DFT results

Li3TaO4 (P2/c), (001) surface; r2SCAN meta-GGA; specific surface energy 1.0 J m-2